{"formula": "W(110) with a terrace F density of 8.0 per nm²", "case": "etch step *WOF + *F → WOF2(g) (the W is an adatom, and takes F from the terrace), 1.13 nm² slab cell", "xc": "RPBE//r2SCAN+rVV10", "remark": "not checked against measurements; a higher saddle may lie on the way; other bonds change too; the product is barely a minimum; the saddle may be that of another motion", "barrier for the reverse step, starting from the adsorbed products [eV]": -0.03}
{"formula": "gaseous MgH⁻", "case": "singlet, anion of: magnesium monohydride", "xc": "ωB97X-D3(BJ)", "Mg–H interatomic distance [Å]": 1.882}
{"formula": "polar Pca2₁ HfO2 with cation-site fractions of 3.12% Lu and 3.12% Nb", "case": "cell and ions relaxed to zero stress, single Hf30LuNbO64 SQS cell, single-domain state, 1 along the long axis, 3 along P measured from the fluorite phase", "xc": "r²SCAN", "remark": "not checked against measurements", "33 component of the piezoelectric strain tensor d [pm/V]": -1.5, "31 component of the piezoelectric strain tensor d [pm/V]": -4.2, "32 component of the piezoelectric strain tensor d [pm/V]": -1.7, "15 component of the piezoelectric strain tensor d [pm/V]": -3.4, "24 component of the piezoelectric strain tensor d [pm/V]": 6.9, "effective d33,f of a film clamped by its substrate, along c [pm/V]": -3.18}
{"formula": "homoepitaxial Cu adatom at a close-packed step of Cu(100), Sb solute atoms sitting in every other site of the step edge", "xc": "r2SCAN+rVV10", "remark": "the adatom is metastable, as it's lower once it enters or rearranges the surface; the added element's arrangement is assumed", "shortest distance to an Cu atom at the bottom of the step [Å]": 2.39, "net Bader charge at the bottom of the step [e]": 0.03, "magnitude of the Hirshfeld spin moment at the step's foot [Bohr magnetons]": 0.00}